Calculated properties

the Bethe-Salpeter equation for an X-ray absorption spectrum (on r²SCAN's bands) gives Rb2(BF4)(HF2) (R3m) a Bethe–Salpeter B 1s photoabsorption cross section at the lowest-energy peak of 17.804 Mb. the Bethe-Salpeter equation for an X-ray absorption spectrum (on r²SCAN's bands) gives H₃BO₃ (boron trihydroxide) (P1̄) a Bethe–Salpeter B 1s photoabsorption cross section at the lowest-energy peak of 10.41 Mb.